First-principles data

ZrAl2Si [I4/mmm]; GGA-PBEsol; density of states N(E) averaged over approximately EF ± 0.2 eV: 0.427 states/eV per atom; avg. Fermi velocity vF: 5.092 10⁵ m/s; arithmetic mean of the Voigt and Reuss shear moduli: 81.33 GPa; E_Hill: 198.7 GPa; C11: 217.7 GPa; C12: 117.8 GPa
AuCd-type MoPt (110), film thickness 8.1 Å; LDA; density of states N(E) averaged over approximately EF ± 0.2 eV: 0.978 states/eV per atom
W5Ag3 (100) [Immm], film thickness 5.0 Å; r²SCAN (remark: doubtful: the cell's symmetry or starting geometry may have kept it from a lower structure); density of states N(E) averaged over approximately EF ± 0.2 eV: 0.917 states/eV per atom
ScZrBi (100) [P4/nmm], film thickness 10.6 Å; r²SCAN+SOC; density of states N(E) averaged over approximately EF ± 0.2 eV: 1.032 states/eV per atom